atomic O adsorbed on bare amorphous Al2O3, coverage 0.90 per nm² / ωB97M-V//r2SCAN+rVV10 (remark: not checked against measurements; one small patch, and a learned potential made the glass) / adsorption energy, negative when adsorption is favourable -2.14 eV / adsorption energy E<sub>ads</sub>, with ½ E(O<sub>2</sub>) as the adsorbate reference 0.54 eV
Ca/Ti co-substituted wurtzite GaN with cation-site fractions of 16.7% Ca and 16.7% Ti, stress-free, one quasi-random Ga32Ca8Ti8N48 cell, single domain / PBEsol (remark: not checked against measurements) / piezoelectric constant e<sub>33</sub> 1.15 C/m² / piezoelectric constant e<sub>31</sub> -0.47 C/m² / piezoelectric constant e<sub>15</sub> -0.27 C/m² / effective piezoelectric stress coefficient e<sub>31</sub>,f of a clamped film -1.00 C/m²
diamond cubic silicon, substitutional Te impurity neighboring an O interstitial defect, charge +2, C1 but nearly Cs symmetry / PBEsol at r2SCAN's lattice / O–Si separation averaged over 2 neighbours of the defect's oxygen atom (64-site supercell, single-k-point sampling) 1.634 angstrom
α-calcium fluoride, substitutional As on the Ca site / r2SCAN (remark: a lower state may be missing) / number of unpaired electrons (q = -5) 0.0
Σ11 (332)[1-10] symmetric tilt grain boundary in rock-salt MgO / r2SCAN (remark: from thin grains and few k-points, so it can be tenths of an eV off; the two grains' band edges are offset, which narrows the gap) / highest occupied state energy referenced to the bulk valence-band maximum 0.84 eV / E<sub>LUL</sub> − E<sub>CBM</sub>,bulk -1.27 eV
Au5/Ru(0001), unreacted with the surface / PBEsol (remark: the same calculation in r2SCAN+rVV10 missed its lab check; a larger cell may hold a lower, longer shape) / energy of the heaped or upright form less the flat-lying form 0.50 eV
electron-induced dipolar dissociation of gaseous Sn(O)H into H⁻ and SnO⁺ / CCSD(T)//ωB97X-D3(BJ) (remark: not checked against measurements) / 0 K thermochemical threshold energy 9.66 eV
AlN(10-10), with one OH on each top Al and one H on each top N, after replacing 4.3 OH per nm² by F, 0.93 nm² cell / HSE06//r2SCAN+rVV10 (remark: the starting surface has a lower form) / vacuum level offset between the modified and unmodified surfaces (modified minus unmodified), referenced to the bulk-like region of the slab 1.03 eV
face-centered cubic rhodium, Rh-vacancy-assisted migration of Rh-site Si, path: the lowest for long-range travel / PBEsol (remark: this method missed its lab check) / lowest eigenvalue of the saddle-point elastic dipole tensor relative to the orientation-averaged ground state (positive for lattice expansion) -0.5 eV / middle eigenvalue of ΔP = P<sub>saddle</sub> − ⟨P<sub>ground</sub> state⟩, with ⟨ ⟩ the average over orientations (positive for lattice expansion) 2.5 eV / maximum eigenvalue of the elastic dipole difference P<sub>saddle</sub> − ⟨P<sub>gs</sub>⟩, with ⟨ ⟩ the average over orientations (positive = expansive) 11.1 eV
AlFI<sub>3</sub>* dissociation to AlFI<sub>2</sub>* + I* on the RhAl(110) surface exposing both Al and Rh / optB88-vdW//rev-vdW-DF2 (remark: this method puts whole depositions too far uphill; an adsorbate has partly split; a bond is so stretched that an adsorbate may be little more than its pieces) / reaction energy relative to isolated adsorbed species, without coadsorbate interactions -0.34 eV
Ti-doped t-Hf<sub>0.5</sub>Zr<sub>0.5</sub>O<sub>2</sub> (P42/nmc, 6.25% Ti on cation sites), clamped to the polar phase's (001) plane at +1% biaxial strain, in its own lowest orientation, one quasi-random Hf15Zr15Ti2O64 cell / r2SCAN+rVV10 (remark: the tetragonal cell is distorted, and is tetragonal only on average) / effective CN of O 3.1 / mean bond length around O 2.111 angstrom
clean Pt(111) surface, reaction Mo(PhEt)2 → C16H19Mo* + H* (by C-H scission; Mo(PhEt)2 = bis(ethylbenzene)molybdenum), 1.07 nm² cell / rev-vdW-DF2//r2SCAN+rVV10 (remark: r2SCAN+rVV10 missed its lab check on barriers; crowded by its periodic images; the adsorbed molecule has a nearly broken bond) / E<sub>a</sub> from the adsorbed state 1.07 eV
NH<sub>2</sub>/NH-terminated β-Si<sub>3</sub>N<sub>4</sub>(0001) (6.0 NH<sub>2</sub> nm⁻², 6.0 NH nm⁻²), band of the Si-N stretch of NH2 bonded to Si (mixed with the motion of the slab's own bonds; 3 modes per cell) at the reacting site before the step N-H* + Hf(NMe2)4 → N-Hf(NMe2)3* + HNMe2, 1.5 nm² cell / PBEsol (remark: not checked against measurements; rough, from few k-points) / I<sub>IR</sub> per cell (in-plane, x + y) 160 km/mol
amorphous In-Ga-Zn oxide (In:Ga:Zn = 2:1:1), O atom (neighbours Ga at 1.83 Å (which has 4 O), Zn at 2.04 Å (4 O), In at 2.13 Å (5 O), Zn at 2.32 Å (4 O); 2.01 Å from the defect) at an O vacancy (charge +2; the missing O was bonded to 1 In, 1 Ga and 2 Zn; nearest metals Zn at 1.9 Å, In at 2.4 Å, Zn at 2.8 Å, Ga at 2.8 Å and Ga at 3.6 Å) / r2SCAN ΔSCF (remark: not checked against measurements; a learned potential made the glass; includes a lasting rearrangement of the glass; without the cell's charged background, about 0.2 eV higher per unit of positive charge) / O 1s XPS binding energy shift vs. the mean over O atoms in the defect-free film 0.84 eV
tantalum (Im-3m), Ta-vacancy-assisted migration of Ta-site Ni, path: the lowest for long-range travel / PBEsol (remark: this method missed its lab check) / lowest eigenvalue of the saddle-point elastic dipole tensor relative to the orientation-averaged ground state (positive for lattice expansion) 2.4 eV / middle eigenvalue of ΔP = P<sub>saddle</sub> − ⟨P<sub>ground</sub> state⟩, with ⟨ ⟩ the average over orientations (positive for lattice expansion) 2.4 eV / maximum eigenvalue of the elastic dipole difference P<sub>saddle</sub> − ⟨P<sub>gs</sub>⟩, with ⟨ ⟩ the average over orientations (positive = expansive) 4.8 eV
gaseous Al(NH2)3, name: triamidoaluminium / binary-encounter-Bethe (BEB) theory on Hartree-Fock orbitals with an ωB97M-V threshold (remark: not checked against measurements) / peak electron-impact total ionization cross section (TICS) 10.8 Å² / electron energy at which the ionization cross section peaks 74 eV
the gas-phase dissociative electron attachment e⁻ + SnFBr3 → SnFBr2⁻ + Br / CCSD(T)//ωB97X-D3(BJ) (remark: not checked against measurements) / 0 K thermochemical threshold energy -1.07 eV
the gas-phase abstraction Ru(cymene)(tmm) + H → Ru(cyclo[C(C(CH3)2)CHCHC(CH3)CHCH])(tmm) + H2, cymene: p-cymene, tmm: trimethylenemethane / ωB97M-V//ωB97X-D3(BJ) (remark: this method missed its lab check on transition metals' reaction enthalpies) / 298 K reaction enthalpy -62.0 kJ mol⁻¹ / ΔG<sub>rxn</sub> (100 °C, 1 bar) -70.0 kJ mol⁻¹ / ΔG<sub>rxn</sub> (200 °C, 1 bar) -72.2 kJ mol⁻¹ / ΔG<sub>rxn</sub> (300 °C, 1 bar) -74.4 kJ mol⁻¹ / ΔG<sub>rxn</sub> (400 °C, 1 bar) -76.7 kJ mol⁻¹
cobalt disilicide (Fm-3m), O atoms dispersed at random in the lattice interstices, 5.8 per 100 lattice sites / r2SCAN on PBEsol geometries (remark: not fully relaxed) / g(E<sub>F</sub>), electronic density of states per atom at the Fermi level 0.25 states/(eV atom)
one HCl molecule on free-standing monolayer h-BN with a ten-atom hole (two fused rings) whose 8 rim atoms each carry one H, the relaxed defect's two sides differ, and one is called the upper, in its physisorption well on the upper side / HSE06-D3(BJ) on r2SCAN+rVV10 geometries / computed band gap at Γ for a periodic sheet of 94 atoms 5.67 eV
substitutional Mg at the Ni site 4.2 Å below the Al/Ni-terminated NiAl(110) surface / rev-vdW-DF2 (remark: this method missed its lab check on pure metals) / reaction energy for substituting Mg for Ni, consuming solid Mg and forming ferromagnetic solid Ni 2.10 eV
the aqueous cleavage of the Si-O bond of Si(OH)F2-OSi(OH)3 (a cluster model of SiO2) by water (helped by H3PO4), 3 further explicit waters, etchant at 1 mol/L, associative path / ωB97M-V/SMD//B3LYP-D4 (remark: this method missed its lab check; in ωB97M-V/SMD it lies below a neighboring minimum, so is no barrier from that side) / relative Gibbs energy of the third transition state (hydrogen transfer, 25 °C, separated reactants = 0) 44.1 kJ mol⁻¹
self-trapped holes (a peroxide at charge +2) in amorphous In-Ga-Zn oxide (In:Ga:Zn = 3:1:2), on atoms within a few Å of an O site at the top of the valence band, originally bonded to Ga at 1.86 Å, Zn at 1.98 Å, Zn at 2.16 Å, In at 2.21 Å / HISS (remark: a learned potential made the glass; not checked against measurements, and a related check on crystals missed; a single hole may be bound too weakly; one site in one model) / transition level ε(2+/1+) measured down from the CBM 1.47 eV / transition level ε(1+/0) measured down from the CBM 1.85 eV / transition level ε(2+/1+) measured from the VBM 1.59 eV / transition level ε(1+/0) measured from the VBM 1.21 eV
SiClI on Si-terminated NiSi<sub>2</sub>(111) / rev-vdW-DF2 (remark: some starts fell apart, so it may be short-lived) / net charge of the adsorbed species by Bader analysis -0.14 e / work function change upon adsorption at one adsorbate per 1.15 nm² 0.26 eV / highest harmonic wavenumber of the adsorbate 464 1/cm